Computed values

Crystal; Symmetry; Method; Remark; E_f [eV atom⁻¹]
NaMg4Sc; F-43m; GGA-PBE; doubtful: it includes the strain energy of another functional's geometry; 0.1